Calculated properties

Crystal & Space group & Functional & Mean electron effective mass [m_e] \\
\hline
Cs2Br2ClF3 & P3m1 & DFT (PBEsol) & 1.10 \\